First-principles data

Pb2Cs2STe2 (space group C2/m, No. 12) / r²SCAN / lattice constant a: 15.51 Å / lattice constant b: 5.385 Å / lattice constant c: 8.683 Å / density: 5.151 g/cm³ / mean distance to the nearest neighbour: 3.073 Å / β of the conventional cell: 120.7 °
ZrSe2 (space group Pnma) / r²SCAN / computed band gap: 0.41 eV [experiment: ZrSe2 (P-3m1): optical gap 1.2 eV (nominal composition, actually Se-deficient, optical measurements)]
WNaCs2F6 (space group Fm-3m, No. 225) / r²SCAN / lowest optical phonon at the zone centre (negative if imaginary): 47.55 cm⁻¹
YInLi2Se4 (space group P2/m, No. 10) / GGA-PBEsol (remark: doubtful) / static dielectric constant: 25.7
ordered Al0.5Ga1.5Se3 (space group Cm, No. 8) / r²SCAN / volume: 28.1 Å³ per atom
Cu3Au-type LiAu3, on the lattice of Au3Cu / MACE-MPA-0 (machine-learned potential) (remark: without LO-TO splitting) / highest zone-center phonon frequency: 264 cm⁻¹
ZnNa3F6 (space group C2/m, No. 12) / GGA-PBEsol / elastic Debye temperature: 320.2 K
ordered K0.5Na0.5CdBi (space group P4mm, No. 99), on the lattice of KNaMg2Bi2 / r²SCAN / lowest optical phonon at the zone centre (negative if imaginary): 20.79 cm⁻¹
Mg2SiO4 (space group Fd-3m, No. 227) / GGA-PBEsol / lowest optical phonon at the zone centre (negative if imaginary): 198.9 cm⁻¹ / mean electronic relative permittivity: 3.112 / long-wavelength refractive index (mean over directions): 1.764 / birefringence (extraordinary less ordinary index): 0.000 [experiment: Mg2SiO4 (forsterite, Pnma): size of the birefringence 0.035 (at 589 nm); Mg2SiO4 (olivine): refractive index 1.651 (at 589 nm, mean index)]
Al3MgBa (space group F222, No. 22) / LDA / density of states within about 0.4 eV of the Fermi level: 0.373 states/eV per atom
RuZrLiP (space group F-43m, No. 216) / HSE (remark: doubtful) / mean electron effective mass: 0.42 electron masses
V2CoC (space group R3m), on the lattice of V2IrC / r²SCAN (remark: doubtful) / density of states within about 0.2 eV of the Fermi level: 0.777 states/eV per atom / mean Fermi velocity: 1.533 10⁵ m/s / spin polarisation near the Fermi level: 4.54 % / largest spin moment on one atom: 1.724 μB